Computed values

Formula & System & Method & Remark & O 1s binding energy shift without final-state effects, relative to the O average in the defect-free film [eV] & O 1s binding energy shift without final-state effects, relative to the same atom in the absence of the defect [eV] \\
\hline
InGaZnO4 in the amorphous state & O atom (neighbours Zn at 1.96 Å (which has 4 O), Ga at 2.03 Å (5 O), In at 2.13 Å (5 O), In at 2.29 Å (6 O); 2.71 Å from the defect) at an O vacancy (charge +2; the missing O was bonded to 1 In, 1 Ga and 2 Zn; nearest metals Zn at 2.2 Å, Zn at 2.4 Å, In at 2.4 Å, Ga at 3.0 Å and In at 3.6 Å) & r2SCAN & not checked against measurements; a learned potential made the glass; includes a lasting rearrangement of the glass; without the cell's charged background, about 0.2 eV higher per unit of positive charge; with the core hole its sign may differ & 0.23 & 0.64 \\